DFT results

* V₄Mo₃(0001) surface (space group R3̄m), 12.4 Å thick film: HSE06 workfunction 3.87 eV
* Au₂InSn(112̄0) surface (space group R3m), 4.0 Å thick film: LDA workfunction 4.45 eV
* TiCoAl(0 0 1) surface (space group Cmcm), 10.0 Å thick film: r2SCAN workfunction 4.13 eV
* WFe₂Al(1 1 0) surface (space group P4/mmm), 8.1 Å thick film: HSE06 workfunction 4.88 eV
* V₅Ni(0 1 0) surface (space group Cmmm), 6.0 Å thick film: PBEsol workfunction 4.84 eV
* Ti2CF2, sheet: HSE06 workfunction 4.57 eV
* Ni₄Si(1 1 0) surface (space group I4/m), 11.5 Å thick film: r2SCAN+rVV10 workfunction 4.58 eV
* MnNiCu₂(1 0 0) surface (space group I4/mmm), 3.5 Å thick film: r2SCAN workfunction 4.29 eV
* IrAl2 (space group P-62m), (10-10) surface, 6.1 Å film: TM workfunction 4.65 eV
* iridium monoboride(112̄0) surface (space group P6̄m2), 4.5 Å thick film: optB86b-vdW workfunction 5.62 eV
* ZnGa₄Al₅(1 1 0) surface (space group P2/m), 6.1 Å thick film: HSEsol workfunction 4.44 eV
* tantalum diarsenide(1 0 0) surface (space group I4/mmm), 10.2 Å thick film: r2SCAN+SOC workfunction 4.43 eV